Computed values

Within r²SCAN+rVV10, the reaction MoOF3* + H2 → MoHF3(OH)* on N-MoOF3* on amorphous Si3N4 (4.3 NH2 nm⁻², 4.3 NH nm⁻²) formed from MoOF4 and N-H* by HF elimination (simulation cell cross-section 1.16 nm²) (remark: not checked against measurements; its edge-sharing tetrahedra may be unusually reactive; one patch of a glass that a learned potential made; the slab has a lower form) is found to have a barrier height measured from the adsorbed state of 2.28 eV, an energy of the transition state with respect to the separated reactants of 2.20 eV and a reaction energy with the products still adsorbed, referenced to the separated reactants of 1.29 eV.

Within HSE06-D3(BJ)//r²SCAN+rVV10 with a ωB97M-V cluster correction, the reaction O-H* + SiHCl3 → O-SiCl3* + H2 (first ligand exchange) on α-cristobalite SiO2(101) slab with 4.9 single Si–OH groups per square nanometer of surface (slab area 1.63 nm² per cell) (remark: r2SCAN+rVV10 missed its lab check on barriers) is found to have an intrinsic activation energy (adsorbed state to transition state) of 1.60 eV, a barrier height measured from the separated reactants of 1.09 eV, a reverse barrier from the adsorbed products of 2.48 eV and an overall barrier for reaction and desorption, taken as the largest uphill energy difference from any earlier to any later state of 1.60 eV.

The reaction H* + H* → H2(g) (recombinative desorption) at the two atoms of the upper terrace's last dimer (Ge-H and Ge-H) on H-covered Si(001)-2×1 with rebonded SB steps (4.73 nm² cell) was studied in HSE06-D3(BJ)//r²SCAN+rVV10 (remark: r2SCAN+rVV10 missed its lab check on barriers), where its activation barrier equals 2.12 eV and its reverse barrier from the adsorbed products equals 0.72 eV.

The etch step H2O2(g) → H2O (near the surface, with no covalent bond to it) + O (on its neighbour Si), with the surface's Si-Si parted (the first reaction of H2O2 near the C-Si dimer bond of (*Si)2(*SiH)CH; C in place of the reacting Si atom) on Si(100)-(2×1) surface with every surface dimer terminated by one H per atom (1.18 nm^2 surface supercell) was studied in r²SCAN+rVV10 (remark: this method missed its lab check on barriers; another bond may react more easily), where its barrier height measured from the adsorbed state equals 0.56 eV, its E_TS − E_separated reactants equals 0.17 eV, its activation energy of the reverse reaction equals 2.37 eV and its effective activation energy E_a,eff (largest uphill climb from any state to a later one) equals 0.56 eV.

The reaction O-H* + Hf(OtBu)4 → O-Hf(OtBu)3* + tBuOH (Hf(OtBu)4 = tetrakis(tert-butoxo)hafnium) at a full inhibitor layer of butanethiol (bound by BuSH + OH* → C4H9S* + H2O; 3.3 per nm²) on amorphous HfO2 with 6.7 OH per 100 Å² of surface (simulation cell cross-section 1.19 nm²) was studied in ωB97M-V//r²SCAN+rVV10 (remark: not checked against measurements; a surface atom is drawn up, over an unknown barrier; an unconfirmed saddle; crowded by its periodic images; one patch of a glass that a learned potential made), where its barrier height measured from the adsorbed state equals 1.49 eV.

The reaction O-H* + MoOCl4 → O-MoOCl3* + HCl on TiN(111), with a full layer of O in the places of the next N, and H on one O in three (0.93 nm² cell) was studied in RPBE//r²SCAN+rVV10 (remark: r2SCAN+rVV10 missed its lab check on barriers; a lower path may exist; includes a rearrangement of the surface), where its barrier height measured from the adsorbed state equals 0.87 eV.

Within HSE06-D3(BJ)//r²SCAN+rVV10, the reaction Mg(C5H5)2(g) → MgC5H5* + C5H5* (dissociative adsorption; MgC5H5 goes to the N atom and C5H5 to the Ga atom) at two top atoms that surface each other across a trough (bare Ga and bare N) on bare GaN(10-10) (periodic surface cell, 1.32 nm²) (remark: r2SCAN+rVV10 missed its lab check on barriers; a higher saddle may lie on the way; a lower path may exist; crowded by its periodic images; the saddle covers only a later part of the step) is found to have an E_a from the start of the path of 0.42 eV, an E_TS − E(separated reactants) of -2.60 eV and an activation energy of the reverse reaction of 0.17 eV.

Within rev-vdW-DF2//r²SCAN+rVV10, the reaction EtI → I* + C2H5* (EtI = iodoethane) on bare (0001) face of ruthenium (simulation cell cross-section 1.01 nm²) (remark: r2SCAN+rVV10 missed its lab check on barriers; its electronic state is in doubt) is found to have a barrier height measured from the adsorbed state of 0.19 eV and an energy of the transition state with respect to the separated reactants of -1.21 eV.

Within RPBE//r²SCAN+rVV10, the reaction ethanedithiol → HS* + C2H4* + HS* (in which further bonds part too; ethanedithiol = 1,2-ethanedithiol) on bare Cu(111) (0.88 nm² cell) (remark: r2SCAN+rVV10 missed its lab check on barriers) is found to have a barrier height measured from the adsorbed state of 0.63 eV and an energy of the transition state with respect to the separated reactants of 0.91 eV.

Within RPBE//r²SCAN+rVV10, the reaction Ru(EtCp)2 → Ru(EtCp)* + EtCp* (Ru(EtCp)2 = bis(ethylcyclopentadienyl)ruthenium) on bare (110) face of molybdenum (simulation cell cross-section 1.12 nm²) (remark: r2SCAN+rVV10 missed its lab check on barriers; a higher saddle may lie on the way; crowded by its periodic images; the adsorbed molecule has a nearly broken bond) is found to have a barrier height measured from the adsorbed state of 0.55 eV.

The reaction SiH2(g) + H* → SiH3* (insertion in a surface bond) at a surface C atom on H-saturated 4H-SiC(000-1) (periodic surface cell, 0.98 nm²) was studied in ωB97M-V//r²SCAN+rVV10 with a CCSD(T) cluster correction (remark: not checked against measurements), where its ΔE‡ (from the adsorbed state) equals 0.60 eV and its activation energy of the reverse reaction equals 3.10 eV.

Within HSE06-D3(BJ)//r²SCAN+rVV10, the reaction Cl* + H* → HCl(g) (recombinative desorption) at the two atoms of one dimer (Si-Cl and Sn-H) on H/Si(001)-(2×1), H-covered everywhere but the reaction site (periodic surface cell, 2.36 nm²) (remark: r2SCAN+rVV10 missed its lab check on barriers) is found to have an activation barrier of 2.02 eV, a reverse barrier from the adsorbed products of 0.06 eV and an energetic span of the reaction path, desorption included (largest rise from any state to a later one) of 2.29 eV.